Calculated properties

Q: What does r2SCAN meta-GGA give for an ultrathin sheet of 2H-WSSe (1-layer) (remark: doubtful)?
A: The valence band maximum below the vacuum level is 5.29 eV.

Task: estimate the rev-vdW-DF2 result for a neutral Te vacancy in Hf3S2Se3Te [P3m1] (36-atom cell) (remark: doubtful).
Answer: mean density of states in a window of roughly ±0.4 eV centred on EF 0.251 states/eV per atom

Q: What does TPSS give for the lutetium nitride (001) surface [Fm-3m] (slab thickness = 7.0 Å)?
A: The electron affinity is 2.83 eV.

Q: What does GGA-PBE give for the (001) surface of Ta2HfSi6 [C222] (13.3 Å film)?
A: The theoretical band gap is 0.00 eV.

Q: What does r2SCAN meta-GGA give for the platinum digermanide (010) surface [Pnnm] (slab thickness = 9.3 Å)?
A: The E_vac − EF is 4.77 eV.

Q: What does PBE+D3(BJ) give for ZnSn3O4 [I4mm]?
A: The electron effective mass m* is 0.34 m_0.

Q: What does PET-OMAD-S (machine-learned potential) give for a neutral Ge vacancy (3-fold site) in Ge4TeSe3 [R3m] (32-atom cell, from the pure elements)?
A: The formation energy E_f is 0.14 eV.

Q: What does GGA-PBE give for the (11-20) surface of LaYO3 [P3m1] (3.8 Å film)?
A: The electron affinity is 1.51 eV.

Q: What does GGA-PBE give for an ultrathin sheet of CrNbS4 [Cm] (2 layers thick)?
A: The E_vac − EF is 6.03 eV.

Q: What does GGA-PBEsol give for cubic STO [Pm-3m]?
A: The longitudinal sound velocity vl (polycrystalline) is 8.145 km/s, the transverse sound velocity vt of the polycrystalline aggregate is 4.772 km/s and the θD from elastic constants is 691.9 K.
Experiment gives it a longitudinal speed of sound of 8.029 km/s (perovskite, 298 K, Hill average of single-crystal elastic constants, ultrasonic pulse), a transverse speed of sound of 4.78 km/s (perovskite structure, polycrystal) and a Debye temperature of 689.6 K (perovskite, cubic, 298 K, from elastic constants, Hill average of single-crystal constants, ultrasonic pulse).

Task: estimate the WC result for Ge3Sn3N8 [C2] (remark: doubtful: it includes the strain energy of another functional's geometry).
Answer: ΔHf 0.09 eV/atom

Task: estimate the rev-vdW-DF2 result for a sheet of GeBi2Te4 [R-3m] (1 layer).
Answer: electron affinity 4.38 eV